{"compound": "tetragonal Sc2HfRu3", "space_group": "P4/mmm", "method": "MACE-MPA-0 (machine-learned potential)", "bulk modulus [GPa]": 154}
{"compound": "rhombohedral Cs5CuBi2 (11-20)", "space_group": "R-3m", "system": "12.9 Å thick layer", "method": "HISS+SOC", "E_vac − E_VBM [eV]": 1.97}
{"compound": "Si6CGe5", "space_group": "C222", "method": "DFT-r2SCAN", "cell length a [Å]": 5.345, "b-axis lattice constant [Å]": 15.97, "lattice parameter c [Å]": 5.348}
{"compound": "zeta′-Au5Sn", "system": "lead on the tin site, 1-in-4 replacement", "method": "DFT-PBEsol", "energy of substitution [eV]": 0.56}
{"compound": "PbGe2Br6", "space_group": "C2/m", "system": "sheet, 1 layer", "method": "mBEEF", "E_vac − E_VBM [eV]": 7.11}
{"compound": "tetragonal ZnAs2", "space_group": "I4122", "system": "neutral arsenic vacancy, supercell size: 24 atoms", "method": "DFT-HSE06", "calculated widest gap in the density of states around E_F [eV]": 1.153, "calculated gap between the highest occupied and lowest unoccupied levels [eV]": 0.000, "lab value": "undoped ZnAs2 (P21/c): band gap 0.9 eV (298 K)"}
{"compound": "tetragonal Fe3O4", "space_group": "I41/amd", "system": "phosphorus on the oxygen site, 1-in-16 replacement", "method": "DFT-r2SCAN", "highest spin moment of any atom [μ_B]": 3.939}
{"compound": "trigonal InAlBP3", "space_group": "P3m1", "system": "germanium on the phosphorus site (next to 1 B), 1-in-27 replacement", "method": "DFT-HSE06", "remark": "doubtful: it includes the strain energy of another functional's geometry", "energy of substitution [eV]": 2.58}
{"compound": "cubic Sr2ZrGeO6", "space_group": "Fm-3m", "system": "tin on the germanium site, 1-in-4 replacement", "method": "PET-OMat-S (machine-learned potential)", "energy of substitution [eV]": 0.74}
{"compound": "tetragonal LaYAgCu (110)", "space_group": "P4mm", "system": "7.5 Å thick layer", "method": "DFT-PBEsol", "work function [eV]": 3.16}
{"compound": "tetragonal Ba3Pd4Zn4", "space_group": "I-42m", "system": "indium on the zinc site, 1-in-12 replacement", "method": "optPBE-vdW", "density of states within about 0.4 eV of the Fermi energy [states/eV per atom]": 0.550}
{"compound": "monoclinic V5S8", "space_group": "C2/m", "system": "chromium on the vanadium site (site 3 of 3), 1-in-10 replacement", "method": "DFT-PBEsol", "energy of substitution [eV]": 0.89}
{"compound": "monoclinic InAl2As2Sb", "space_group": "Pm", "system": "titanium on the indium site (next to 3 As and 1 Sb), 1-in-4 replacement", "method": "TPSS", "remark": "doubtful: it includes the strain energy of another functional's geometry", "energy of substitution [eV]": 0.08}
{"compound": "BaPtNiAl5", "space_group": "Imm2", "method": "DFT-PBEsol", "lowest q = 0 optical phonon frequency ν_opt (minus sign if imaginary) [cm^-1]": 77.70}
{"compound": "orthorhombic LuAlSi", "space_group": "Cmcm", "system": "neutral silicon vacancy, supercell size: 36 atoms", "method": "HISS", "density of states within about 0.4 eV of the Fermi energy [states/eV per atom]": 0.238}
{"compound": "Nb2Si", "space_group": "I4/mcm", "system": "(101) surface, 5.9 Å film", "method": "DFT-r2SCAN", "work function [eV]": 3.80}